We ran DFT-PBEsol on SnAlAgS4 in I-4 (on the lattice of AgAlSnSe4) (remark: without LO-TO splitting) and found that its ω_max(Γ) is 400 cm-1. When PbIn2GeI4Br2 in Cm is calculated with DFT-PBEsol, the directional harmonic mean hole mass ⟨1/m_h*⟩⁻¹ is 0.597 m0, the highest zone-center phonon frequency of the computed cell is 146.2 cm-1 and the mixing enthalpy with respect to Cm InGeI2Br and Cm InPbI2Br is 5.261 meV per atom. We ran HSE12s on NiCoTaHf in Amm2 and found that its electronic DOS in a window of about ±0.2 eV centered on the Fermi energy is 0.340 states/eV per atom and its average v_F is 3.136 10⁵ m/s. We ran hybrid DFT (HSE06) on TiLi2RbCsSe4 in P2 and found that its calculated E_gap is 2.9 eV. When Au3V3Nb in P6mm is calculated with PET-OMat-S (machine-learned potential) (remark: not the ground state; doubtful: the cell and its end members may not have kept one structure), the mixing enthalpy with respect to P6/mmm Nb4Au3 and P6/mmm V4Au3 is 37.38 meV per atom. We ran DFT (LDA) on Cu3Au-type Mn3Ge (+2.4% uniaxial strain along [001]) and found that its magnetic moment per atom is 1.7 μB/atom. In experiments on unstrained Mn3Ge (D0_22, I4/mmm), the saturation moment per atom is 0.23 μB (298 K, composition Mn3.4Ge). When GaSc2P in Cmcm is calculated with DFT (r2SCAN), the frequency of the lowest Γ-point optical mode (negative values denote imaginary frequencies) is 82.29 cm-1. We ran PET-OMat-S (machine-learned potential) on ZnNiLa2 in Amm2 (at 1.5 GPa) and found that its frequency of the lowest Γ-point optical mode (negative values denote imaginary frequencies) is 54.25 cm-1. When AlPt2Pd2 in C2/m (on the lattice of Ni2Pt2Al) is calculated with TASK, the electronic DOS in a window of about ±0.2 eV centered on the Fermi energy is 0.638 states/eV per atom. When Zn4CdTe4S in I-4 is calculated with DFT (r2SCAN), the electron effective mass m* is 0.12 m0. We ran hybrid DFT (HSE06) on NbTa2CN2 in Pm (+1.5% shear strain between [100] and [010]) and found that its calculated E_gap is 0.0 eV. We ran PET-OMat-S (machine-learned potential) on HfZrTa2V4Ge4 in I4mm (remark: without LO-TO splitting) and found that its ω_max(Γ) is 308 cm-1. We ran N12 on MgZn2Se2Te in Imm2 and found that its V/N is 25 Å^3/atom. When Ba3OSe2 in P-3m1 (on the lattice of Ba3OS2) is calculated with DFT-PBEsol, the calculated E_gap is 1.6 eV. When PdCs2Te2 in Immm is calculated with hybrid DFT (HSE06), the V/N is 39 Å^3/atom. When AlCuSTe in Cc (+1% biaxial strain in the (001) plane) is calculated with hybrid DFT (HSE06), the calculated minimum direct band gap is 2.446 eV.